Relaxed structures from a DFT study of the reaction Ga(C2H5)3(g) → Ga(C2H5)2* + C2H5* (dissociative adsorption; Ga(C2H5)2 goes to the As atom and C2H5 to the Ga atom) at two bonded surface atoms (bare Ga and bare As) on clean GaAs(110)

They can include metastable forms and reference structures, such as a clean host or a free molecule. Learned potentials proposed many of the starting structures, and made any amorphous part.

A slab (As30C6Ga31H27), relaxed in r2SCAN+rVV10 with the first 24 atoms held:
94
Lattice="11.9806 0 0 0 11.2954 0 0 0 27.5" pbc="T T F"
H 0 0.529 6.033
H 3.994 0.529 6.033
H 7.987 0.529 6.033
H 1.997 3.73 6
H 5.99 3.73 6
H 9.984 3.73 6
H 0 6.176 6.033
H 3.994 6.176 6.033
H 7.987 6.176 6.033
H 1.997 9.378 6
H 5.99 9.378 6
H 9.984 9.378 6
As 0 1.412 7.282
As 3.994 1.412 7.282
As 7.987 1.412 7.282
Ga 1.997 2.824 7.282
Ga 5.99 2.824 7.282
Ga 9.984 2.824 7.282
As 0 7.06 7.282
As 3.994 7.06 7.282
As 7.987 7.06 7.282
Ga 1.997 8.472 7.282
Ga 5.99 8.472 7.282
Ga 9.984 8.472 7.282
Ga -0.001 5.575 9.245
Ga 3.992 5.574 9.241
Ga 7.99 5.575 9.246
Ga -0.001 11.22 9.242
Ga 3.995 11.218 9.238
Ga 7.986 11.218 9.24
As 1.995 4.161 9.292
As 5.991 4.163 9.29
As 9.985 4.16 9.293
As 1.996 9.809 9.292
As 5.991 9.805 9.293
As 9.984 9.809 9.294
As 3.995 1.319 11.26
As 7.989 1.312 11.266
As 11.975 1.311 11.271
Ga 1.989 2.73 11.255
Ga 5.998 2.737 11.254
Ga 9.981 2.742 11.264
As -0.001 6.966 11.27
As 3.993 6.963 11.261
As 7.994 6.969 11.27
Ga 1.996 8.383 11.258
Ga 5.993 8.38 11.26
Ga 9.987 8.393 11.268
As 1.994 4.178 13.237
As 6 4.2 13.23
As 9.977 4.19 13.252
Ga 3.991 5.604 13.328
Ga 11.977 5.605 13.342
As 1.995 9.802 13.258
As 5.996 9.783 13.255
As 9.982 9.817 13.275
Ga 0.005 11.231 13.334
Ga 4.006 11.194 13.281
Ga 7.974 11.231 13.326
Ga 7.986 5.634 13.355
Ga 1.937 2.379 14.825
Ga 6.062 2.398 14.806
Ga 9.992 2.359 14.809
Ga 2.005 8.002 14.882
Ga 9.979 7.988 14.857
Ga 5.977 8.1 15.021
As 4.01 1.24 15.361
As 11.968 1.148 15.502
As 8.006 1.16 15.486
As 3.989 6.761 15.468
As 7.984 6.806 15.522
As 11.979 6.796 15.5
H 6.115 10.113 16.136
H 1.914 9.888 16.411
H 5.039 8.915 16.99
C 5.711 9.777 17.103
C 1.981 9.642 17.486
H 2.55 8.713 17.593
Ga 4.472 0.003 17.662
H 0.957 9.436 17.812
H 4.214 3.173 17.874
H 7.482 8.705 17.855
H 6.312 1.752 18.078
C 6.817 9.533 18.124
H 2.006 0.39 18.176
H 7.434 10.426 18.236
C 2.638 10.793 18.239
C 5.391 1.487 18.608
C 4.516 2.72 18.824
H 6.396 9.299 19.105
H 2.699 10.541 19.304
H 3.598 2.473 19.362
H 5.028 3.498 19.398
H 5.714 1.083 19.575

A slab (As30C6Ga31H27), relaxed in r2SCAN+rVV10 with the first 24 atoms held:
94
Lattice="11.9806 0 0 0 11.2954 0 0 0 27.5" pbc="T T F"
H 0 0.529 6.033
H 3.994 0.529 6.033
H 7.987 0.529 6.033
H 1.997 3.73 6
H 5.99 3.73 6
H 9.984 3.73 6
H 0 6.176 6.033
H 3.994 6.176 6.033
H 7.987 6.176 6.033
H 1.997 9.378 6
H 5.99 9.378 6
H 9.984 9.378 6
As 0 1.412 7.282
As 3.994 1.412 7.282
As 7.987 1.412 7.282
Ga 1.997 2.824 7.282
Ga 5.99 2.824 7.282
Ga 9.984 2.824 7.282
As 0 7.06 7.282
As 3.994 7.06 7.282
As 7.987 7.06 7.282
Ga 1.997 8.472 7.282
Ga 5.99 8.472 7.282
Ga 9.984 8.472 7.282
Ga 3.992 5.573 9.242
Ga 7.99 5.576 9.247
Ga 11.979 5.576 9.245
Ga 3.995 11.218 9.237
Ga 7.986 11.218 9.24
Ga 11.979 11.22 9.242
As 1.995 4.161 9.291
As 5.992 4.164 9.29
As 9.984 4.16 9.293
As 1.996 9.809 9.293
As 5.99 9.805 9.293
As 9.984 9.809 9.294
As 3.994 1.32 11.258
As 7.989 1.312 11.266
As 11.974 1.311 11.271
Ga 1.988 2.73 11.254
Ga 5.998 2.737 11.254
Ga 9.981 2.742 11.265
As 3.992 6.963 11.262
As 7.993 6.969 11.27
As 11.979 6.966 11.27
Ga 1.995 8.384 11.259
Ga 5.993 8.38 11.26
Ga 9.986 8.393 11.268
As 1.993 4.178 13.236
As 6 4.199 13.231
As 9.975 4.191 13.253
Ga 3.992 5.604 13.329
Ga 11.977 5.604 13.342
As 1.996 9.801 13.259
As 5.996 9.784 13.254
As 9.982 9.818 13.275
Ga 0.005 11.232 13.335
Ga 4.006 11.195 13.278
Ga 7.974 11.232 13.327
Ga 7.985 5.635 13.358
Ga 1.934 2.378 14.823
Ga 6.057 2.4 14.812
Ga 9.989 2.359 14.81
Ga 2.006 8 14.883
Ga 9.98 7.989 14.857
Ga 5.977 8.103 15.023
As 4.006 1.238 15.36
As 11.966 1.148 15.503
As 8.004 1.16 15.486
As 3.991 6.76 15.469
As 7.985 6.81 15.523
As 11.979 6.795 15.5
H 6.096 10.117 16.13
H 1.911 9.885 16.424
H 5.038 8.918 17.004
C 5.707 9.783 17.104
C 1.987 9.632 17.496
H 2.564 8.706 17.592
Ga 4.466 0.013 17.664
H 7.504 8.733 17.825
H 0.967 9.416 17.829
H 6.362 1.682 18.147
C 6.829 9.547 18.11
H 2.004 0.374 18.208
H 7.434 10.449 18.224
C 2.643 10.781 18.254
H 4.797 2.432 18.402
C 5.374 1.52 18.59
H 6.424 9.296 19.093
H 2.716 10.518 19.316
C 5.499 1.284 20.097
H 6.106 0.402 20.318
H 4.522 1.126 20.561
H 5.966 2.131 20.609

A slab (As30C6Ga31H27), relaxed in r2SCAN+rVV10 with the first 24 atoms held:
94
Lattice="11.9806 0 0 0 11.2954 0 0 0 27.5" pbc="T T F"
H 0 0.529 6.033
H 3.994 0.529 6.033
H 7.987 0.529 6.033
H 1.997 3.73 6
H 5.99 3.73 6
H 9.984 3.73 6
H 0 6.176 6.033
H 3.994 6.176 6.033
H 7.987 6.176 6.033
H 1.997 9.378 6
H 5.99 9.378 6
H 9.984 9.378 6
As 0 1.412 7.282
As 3.994 1.412 7.282
As 7.987 1.412 7.282
Ga 1.997 2.824 7.282
Ga 5.99 2.824 7.282
Ga 9.984 2.824 7.282
As 0 7.06 7.282
As 3.994 7.06 7.282
As 7.987 7.06 7.282
Ga 1.997 8.472 7.282
Ga 5.99 8.472 7.282
Ga 9.984 8.472 7.282
Ga 3.993 5.574 9.241
Ga 7.99 5.576 9.247
Ga 11.979 5.576 9.246
Ga 3.995 11.217 9.237
Ga 7.987 11.218 9.241
Ga 11.979 11.219 9.241
As 1.995 4.162 9.291
As 5.992 4.164 9.29
As 9.984 4.16 9.293
As 1.996 9.808 9.292
As 5.991 9.806 9.292
As 9.984 9.807 9.295
As 3.994 1.321 11.257
As 7.991 1.312 11.268
As 11.975 1.311 11.27
Ga 1.988 2.731 11.254
Ga 5.999 2.736 11.254
Ga 9.983 2.743 11.265
As 3.992 6.962 11.261
As 7.991 6.968 11.272
As 11.979 6.966 11.273
Ga 1.996 8.384 11.258
Ga 5.991 8.379 11.257
Ga 9.985 8.392 11.27
As 1.994 4.179 13.237
As 5.997 4.194 13.232
As 9.98 4.194 13.251
Ga 3.991 5.605 13.33
As 1.995 9.798 13.256
As 5.993 9.784 13.251
As 9.981 9.818 13.276
Ga 0.007 11.229 13.332
Ga 4.001 11.196 13.276
Ga 7.972 11.229 13.328
Ga 0.001 5.612 13.35
Ga 7.986 5.629 13.357
Ga 1.93 2.378 14.822
Ga 6.062 2.393 14.811
Ga 9.988 2.364 14.808
Ga 2.007 8.026 14.917
Ga 9.983 7.989 14.86
Ga 5.985 8.084 15.001
As 4.004 1.241 15.363
As 11.962 1.149 15.498
As 8.006 1.16 15.49
As 0.001 6.801 15.512
As 3.993 6.757 15.466
As 7.99 6.804 15.521
H 6.093 10.132 16.1
H 2.503 9.52 16.319
H 5.265 8.795 17.012
C 5.744 9.785 17.083
C 2.462 9.915 17.359
H 1.559 10.53 17.396
Ga 4.151 10.988 17.494
H 7.733 9.163 17.77
C 6.884 9.775 18.093
H 1.541 8.13 18.249
H 3.298 8.148 18.334
H 7.259 10.786 18.261
C 2.409 8.784 18.381
H 5.397 1.525 18.75
H 3.675 1.848 18.773
C 4.419 1.057 18.906
H 6.549 9.383 19.055
H 2.356 9.189 19.394
C 4.325 0.474 20.318
H 3.335 0.054 20.512
H 5.051 10.968 20.475
H 4.51 1.229 21.087
